Simulation summary

amorphous indium gallium zinc oxide (In:Ga:Zn = 5:1:3 in atomic ratio) with interstitial hydrogen, charge -1, with H bonded to Zn at 1.71 Å, In at 1.90 Å, and 2.58 Å from the nearest O; r2SCAN meta-GGA (remark: a learned potential made the glass; this method's wavenumbers just missed their lab check); highest harmonic vibrational frequency of H 1418 cm-1; QB(H) -0.43 e
gaseous GaMe(SMe), name: (methanethiolato)(methyl)gallium; ωB97M-V//ωB97X-D3(BJ); contribution of gallium 4p atomic orbitals to the molecular orbital that loses an electron on vertical ionization 33 %; contribution of gallium 4s atomic orbitals to the molecular orbital that loses an electron on vertical ionization 26 %; contribution of sulfur 3p atomic orbitals to the molecular orbital that loses an electron on vertical ionization 17 %; contribution of carbon 2p atomic orbitals to the molecular orbital that loses an electron on vertical ionization 11 %; vacated-MO fraction outside the free atoms' occupied AO shells (vertical ionization) 8 %; r_rms (ionized orbital, vertical ionization) 2.0 Å
sphalerite-structure Al0.75Sc0.25N:Ga (50 at.% of cations), stress-free, one quasi-random Ga24Sc12Al12N48 cell; r2SCAN+rVV10 (remark: not checked against measurements); energy referenced to the wurtzite polymorph 66.6 meV per formula unit
OH-terminated amorphous SiO2 (4.1 OH nm⁻²), reaction O-H* + SnCl4 → O-SnCl3* + HCl, 1.45 nm² cell, gas at 10 Pa; transition-state theory on optB88-vdW//r2SCAN+rVV10 (remark: r2SCAN+rVV10 missed its lab check on sticking probabilities; a lower path may exist; one patch of a glass that a learned potential made; the slab has a lower form); log10 of the net rate per site in s⁻¹ at 150 °C, for this reaction in the absence of competing ones 0.0; log10 of the net rate per site in s⁻¹ at 250 °C, for this reaction in the absence of competing ones -0.1; log10 of the net rate per site in s⁻¹ at 350 °C, for this reaction in the absence of competing ones -0.1; log10 of the net rate per site in s⁻¹ at 450 °C, for this reaction in the absence of competing ones -0.2
gaseous MoOF2; PBE0-D3(BJ); energy of the broken-symmetry singlet relative to the triplet 28.0 kJ/mol
splitting of Al(C2H5)3F* into Al(C2H5)2F* + C2H5* on the mixed aluminum/rhodium-terminated RhAl(110) surface; r2SCAN+rVV10//rev-vdW-DF2 (remark: this method puts whole depositions too far uphill; a bond is so stretched that an adsorbate may be little more than its pieces); ΔEr (each adsorbed species calculated separately) -0.28 eV
gaseous AlFCl, name: chlorofluoroaluminium; PBE0-D3(BJ)//ωB97X-D3(BJ); AIE 8.32 eV
conversion of [Ni(H2O)6]²⁺ to the neutral complex [Ni(C4H2O4)(H2O)5] in aqueous solution by uptake of C4H2O4²⁻ and loss of H2O, ligand, in any protonation state: maleate; r2SCAN-D4/SMD//B3LYP-D4 with 12 explicit outer waters (remark: the same calculation in ωB97M-V/SMD missed its lab check; the method's mean absolute error on like measurements is 1.9 log units); log stability constant (log₁₀ K) at 25 °C 7.3
the gas-phase reaction SiH3(NMe2) + NH3 → SiH2(NH2)(NMe2) + H2; transition-state theory on PBE0-D3(BJ) (remark: not checked against measurements; the barrier from the reactants' complex may be much higher); log10 k_eff (s⁻¹) per molecule at 100 Pa co-reactant pressure and 200 °C -12.6; log10 k_eff (s⁻¹) per molecule at 100 Pa co-reactant pressure and 300 °C -10.1; log10 k_eff (s⁻¹) per molecule at 100 Pa co-reactant pressure and 400 °C -8.2
amorphous Al2O3 sandwiched between TiN(001) electrodes with 5.2 additional O atoms/nm², O atom (bonded to 2 Al at 1.73 to 1.75 Å with an angle of 145°; 4.1 Å into the amorphous Al2O3 from the electrode's outer plane) in a stack; r2SCAN ΔSCF (remark: atoms' shifts narrowly missed their lab check; one small model of the interface; the stack has a lower, rebuilt form; the shift's zero is unsure by a few tenths of an eV); O 1s XPS chemical shift referenced to the average binding energy of amorphous Al2O3 sites 3 to 5.5 Å from the metal -1.10 eV
bare Ru(0001) surface, TiCl4 adsorbed on a full inhibitor layer of (dimethylamino)trimethylsilane (bound by SiMe3(NMe2) → SiC5H14N* + ½ H2; 1.9 per nm²), less one molecule per cell,, 1.57 nm² cell; r2SCAN+rVV10; shortest distance from the molecule's Cl to the surface's Ru 2.55 Å; shortest distance from the molecule's Ti to the surface's Ru 2.17 Å; elevation of the precursor's Ti above the highest non-hydrogen atom of the undisturbed layer -2.5 Å; net molecular charge in the adsorbed state (Bader partitioning) -0.92 e
beta-gallium oxide, Te incorporated on the O sublattice, on the O site with 3 Ga neighbours at a mean 1.91 Å, net spin 0 μB at charge +4 and 1 μB at charge +3; HISS (remark: the same atoms are lower as another defect; a lower electronic state was found; one charge is never the lowest (negative U); an unsure charge correction; the host also self-traps holes; such values missed their lab check); vertical emission energy for radiative hole capture at charge state +3 0.44 eV